CsLiHfTe₃ (Cmcm)
functional: r2SCAN+rVV10
heat of formation: -1.16 eV per atom

HfTa₅O₈(PO₄)₂(P₂O₇)F₃ (P1̄)
functional: r2SCAN+rVV10
heat of formation: -2.96 eV per atom

Cs₂Ba₂SrO₄ (C2/m)
functional: r2SCAN+rVV10
heat of formation: -2.16 eV per atom

SrZrTiO₅ (C2/c)
functional: r²SCAN
heat of formation: -3.50 eV per atom

BeCdGe₂As₄ (Pc)
functional: r²SCAN
heat of formation: -0.16 eV per atom

Ba₂(BO₃)I (P3̄m1)
functional: r2SCAN+rVV10
heat of formation: -2.90 eV per atom

Ba7Ca8Ni(O2)16 (P1)
functional: PBE0
heat of formation: -1.83 eV per atom

Zn₃Ti₂O₇ (Cmc2₁)
functional: r²SCAN
heat of formation: -2.43 eV per atom

B₅AsP₄ (C222₁)
functional: r2SCAN+rVV10
heat of formation: -0.41 eV per atom

Li₂PrNdTe₄ (P2/m)
functional: r²SCAN
heat of formation: -1.51 eV per atom

Sc₂Zr₁₇Cu₆Ga₃Si₂₅S₄ (Amm2)
functional: DFT-LDA
heat of formation: -0.87 eV per atom

GdCu8Cd3InGe3Te4Se12 (Pm)
functional: r2SCAN+rVV10
heat of formation: -0.45 eV per atom

Li2Co12Ni7 (P2/m)
functional: r²SCAN
heat of formation: 0.02 eV per atom

CuAuTlP₂ (Cmcm)
functional: r²SCAN
heat of formation: -0.10 eV per atom

Mn₂Co₄AlAs (I4₁/amd)
functional: r²SCAN
heat of formation: -0.33 eV per atom

ScSeS (C2/m)
functional: r²SCAN
heat of formation: -1.64 eV per atom